Calculated properties

Within DFT (r2SCAN), Ba₃SrGa₂Sb₂O₁₂ in Pn3̄m is found to have a K0 of 162 GPa.
NaBiTe₂ in C2/c was studied in r²SCAN+rVV10, where its K0 equals 22 GPa.
InAlTe2 in P63mc was studied in r²SCAN+rVV10, where its K0 equals 24 GPa.
CuAs in P6₃/mmc was studied in DFT (r2SCAN), where its K0 equals 113 GPa.
Within DFT (r2SCAN), Nd₂MgCu₂ in P4/mbm is found to have a K0 of 59 GPa.
La₄Sc₄PSe₁₀Br in P1 was studied in DFT (r2SCAN), where its K0 equals 63 GPa.
Within DFT (r2SCAN), Zr2Mn3Ge in P63/mmc is found to have a K0 of 95 GPa.
Within DFT (r2SCAN), Sc₆UO₁₂ in R3̄ is found to have a K0 of 169 GPa.
Sc₃Zr₇Mo₂N₁₂ in C2/m was studied in DFT (r2SCAN), where its K0 equals 257 GPa.
TaW3Mo16N10 in Imm2 was studied in DFT (r2SCAN), where its K0 equals 311 GPa.
Er₁₅Lu₄₈Si in P6̄m2 was studied in DFT (PBEsol), where its K0 equals 50 GPa.
Within DFT (r2SCAN), BiInHf₂O₈ in P2 is found to have a K0 of 154 GPa.